The reaction O-H* + ZrCp(NMe2)3 → O-Zr(C5H5)(NMe2)2* + HNMe2 (first ligand exchange) on amorphous InGaZnO₄ with a surface OH density of 6.9 nm⁻² (1.16 nm² supercell) was studied in r2SCAN+rVV10 (remark: one patch of a glass that a learned potential made), where its q_Hirshfeld(reacting H) at the TS equals 0.07 e, its q_Hirshfeld(reacting Zr) at the TS equals 0.93 e, its q_Hirshfeld(reacting N) at the TS equals -0.19 e, its E_HOMO (slab, vs. vacuum, after reaction, any gas product removed) equals -5.13 eV and its vacuum-aligned lowest empty level of the slab after reaction and purge of any gaseous product equals -3.34 eV.